{"compound": "Zn₃Rb₂S₄", "space_group": "Ibam", "system": "(001) surface", "method": "r2SCAN+rVV10", "ionization potential [eV]": 2.7}
{"compound": "CaFeTeO6", "space_group": "C2", "method": "r2SCAN+rVV10", "volume [Å³ per atom]": 12}